DFT results

RPBE ΔSCF on r2SCAN+rVV10 geometries predicts that a surface Cu atom (bonded to H and 9 Cu; 0.1 Å above the adsorbate-free surface's top heavy atom; one of 3 alike) beside the adsorbed product of the step aniline → NHPh* + H* (aniline dissociates at a bond to H) on bare Cu(111) surface (coverage 1.14 × 10¹⁴ cm⁻²) (remark: its lab check passed, but had no case like this; the product may have lower forms) has a Cu 2p3/2 core-electron binding energy (CEBE) from E_F on a scale anchored to one measured line of 932.73 eV and a Cu 2p3/2 core-level shift with respect to the substrate line of -0.08 eV.